Simulation summary

| Formula | Space group | System | Theory | Remark | Result |
|---|---|---|---|---|---|
| GaF3(01-12) at its fivefold site | - | reaction Ga* + 3 F* + HCOOH(g) → Ga vacancy + GaF2(HCOO)(g) + HF(g) at a top Ga atom (originally bonded to 5 F), 2.01 nm² cell | ωB97M-V//r²SCAN+rVV10 | r2SCAN+rVV10 missed its lab check on which materials etch | energy change of the overall reaction per etched atom 4.10 eV |
| amorphous ternary oxide containing gallium and zinc in a mole ratio of 2 to 1 | - | Ga atom (bonded to 4 O at 1.81 to 1.92 Å), sample 1, generated by quenching, no defect introduced | r²SCAN | such values missed their lab check; a learned potential made the glass | ⁷¹Ga quadrupolar coupling constant C_Q 16.2 MHz; electric field gradient asymmetry parameter 0.08 |
| copper | Fm-3m, cubic | Cu divacancy | RPBE | the same calculation in r2SCAN missed its lab check on diffusion in compounds, but not in pure metals | defect formation energy 1.93 eV |
| an adlayer of NO on Si-terminated Mo5Si3(110) | - | 1.01 nm² cell | r²SCAN+rVV10//rev-vdW-DF2 | not checked against measurements; at best metastable in rev-vdW-DF2; lies above a mixture of thinner and denser layers in rev-vdW-DF2 | coverage-averaged adsorption energy at 8.0/nm², per adsorbate, negative when stable -1.94 eV |